Q: What does PBE give for Ga₅AlBi₆ (Cm)?
A: The formation enthalpy is 0.04 eV atom⁻¹.

Q: What does r²SCAN give for MgZn2Se3 (Imm2) (+4.5% uniaxial strain along [001], other dimensions held)?
A: The hole effective mass (harmonic mean over directions) is 0.366 mₑ, the ΔE vs. the undeformed cell is 11.55 meV atom⁻¹ and the uniaxial tensile stress (negative in compression) is 3.497 GPa.